Formula; Theory; Remark; Nearest Cr neighbor distance at the minimum-energy binding site [Å]; Elevation above the unadsorbed surface's outermost atom at the energetically lowest site [Å]; net atomic charge from Bader analysis at the most stable site [e]; Absolute Hirshfeld spin moment of the adatom at its most stable site [μB]
isolated Co adatom on Mo(110) whose top layer contains Cr at a fraction of 1/4; DFT-PBEsol; "the program warned about an electronic state; functionals disagree on its spin; the added element's arrangement is assumed"; 2.12; 1.49; -0.40; 0.67